Simulation summary

crystal	symmetry	method	remark	calculated band gap Eg [eV]
Li3Y3USe8	R-3m	r²SCAN+rVV10	-	0.9
Nd2ThS5	Pnma	HSE06	4f levels left out	2.2
La4Sb2Te	I-42d	r²SCAN+rVV10	-	0.0
ZrSeSI2	P-1	HSE06	-	2.0